DFT results

amorphous InGaZnO4, In atom (with a share of the trapped electrons; neighbours O at 2.06, 2.33, 2.33 and 2.45 Å; nearest metal Zn at 2.68 Å; 4.58 Å from the defect) at interstitial H (charge -1; as a hydroxyl; nearest metals Zn at 2.1 Å, Ga at 2.4 Å, In at 2.5 Å, Zn at 2.6 Å and Zn at 2.7 Å) by r2SCAN ΔSCF (remark: not checked against measurements; a learned potential made the glass; metals trap two of the electrons, and in HSE06 such forms are almost never as stable as charge +1; includes a lasting rearrangement of the glass; without the cell's charged background, about 0.2 eV higher per unit of positive charge) -> ΔE$_{B}$(In 3d) with respect to the pristine-film In average -0.45 eV